Calculated properties

## Al(CH3)3 adsorbed on Ru(0001) precovered with 11.8 F per nm², 1.02 nm² cell
rev-vdW-DF2 results
remark: it may split as it lands
shortest C–Ru bond length between adsorbate and surface: 2.19 Å
maximum Al–C bond distance in the adsorbate: 2.12 Å
maximum Al–H bond distance in the adsorbate: 2.02 Å

## CHCCC adsorbed on Al/Ru-terminated RuAl(110)
rev-vdW-DF2 results
shortest C–Ru bond length between adsorbate and surface: 1.97 Å
shortest C–Al bond length between adsorbate and surface: 2.11 Å
max. C-C bond length (adsorbate): 1.40 Å
internal C-H bond length of the adsorbate: 1.11 Å